[TASK] V_O with added S near the a-SiO2/a-InGaZnO4 interface, z = 1.6 Å into amorphous SiO2, with z = 0 at interface 1 (remark: one site in one model; shallow levels aren't counted): charge state stable throughout the band gap of amorphous InGaZnO4 = 0.00 e